Formula, System, Functional, Remark, Result
gas-phase silylation Ir(Me-amd)(CO)2 + SiH4 → Ir(SiH3)(CO)2 + HMe-amd, "HMe-amd: N,N'-dimethylacetamidine, Me-amd: N,N'-dimethylacetamidinate", ωB97X-D3(BJ), -, "reacting Ir-N bond length in reactant 1 2.08 angstrom; Mayer bond order of the reacting Ir-N bond in the first reactant 1.02; Ir Hirshfeld charge (first reactant) 0.06 e; R_H–Si (reacting bond in reactant 2) 1.48 angstrom; H-Si Mayer BO (reacting bond, reactant 2) 0.96"
gas-phase conversion of Ir(CH2CHCH2)(CO)3 to Ir(NH2NH)(CO)3 via protonolysis by N2H4 with release of CH3CHCH2, -, ωB97X-D3(BJ), -, Ir–N internuclear separation for the new bond in the first-listed product 1.97 angstrom; MBO(Ir–N) for the new bond in the first product 0.82; Hirshfeld charge q(Ir) in the first product 0.01 e; length of the newly formed H–C bond in the second product 1.10 angstrom; Mayer bond order of the second product's new hydrogen–carbon bond 0.96
gaseous Ir(NH2)2⁺, "triplet, cation of: diamidoiridium", ωB97X-D3(BJ), a ground state's spin is unsure, center-to-ligand Ir-N separation 1.844 angstrom; bond angle ∠(N–Ir–N) 129 deg
gaseous Ir(Me-amd)(CO)2⁻, "doublet, anion of: dicarbonyl(N,N'-dimethylacetamidinato)iridium", ωB97X-D3(BJ), -, center-to-ligand Ir-N separation 2.198 angstrom; center-to-ligand Ir-C separation 1.833 angstrom; bond angle ∠(C–Ir–C) 96 deg; min ∠C-Ir-N 104 deg; maximum bond angle θ(C-Ir-N) 156 deg; bond angle ∠(N–Ir–N) 60 deg
gaseous Ir(Me-amd), "name: (N,N'-dimethylacetamidinato)iridium", ωB97X-D3(BJ), -, center-to-ligand Ir-N separation 1.981 angstrom; bond angle ∠(N–Ir–N) 65 deg
the transition state of the gas-phase ligand exchange Ir(Me-amd)(CO)2 + BH3 → IrH(CO)2 + BH2N(C(CH3)(NCH3))(CH3), "singlet path, step 2 of 2; Me-amd: N,N'-dimethylacetamidinate", ωB97X-D3(BJ), -, Ir-N bond length (bond that breaks during the reaction) 2.07 angstrom; Mayer bond order (MBO) of the Ir–N bond cleaved during the reaction 0.49; B-H bond length (bond that breaks during the reaction) 2.04 angstrom; Mayer bond order (MBO) of the B–H bond cleaved during the reaction 0.13; Ir-H internuclear distance for the bond formed in going from reactants to products 1.63 angstrom; Mayer bond order of the Ir–H bond formed in the reaction 0.76
gas-phase ligand exchange Ir(Me-amd)(CO)2 + BH3 → IrH(CO)2 + BH2N(C(CH3)(NCH3))(CH3), "Me-amd: N,N'-dimethylacetamidinate", ωB97X-D3(BJ), -, "reacting Ir-N bond length in reactant 1 2.08 angstrom; Mayer bond order of the reacting Ir-N bond in the first reactant 1.02; Ir Hirshfeld charge (first reactant) 0.06 e; R_B–H (reacting bond in reactant 2) 1.20 angstrom; B-H Mayer BO (reacting bond, reactant 2) 0.98; Hirshfeld atomic charge q(B) in the second reactant 0.18 e"